Sn6SiO8 (F-43m), at 2.5 GPa by r²SCAN (remark: without LO-TO splitting) → highest-frequency Γ mode without LO–TO splitting 866 cm^-1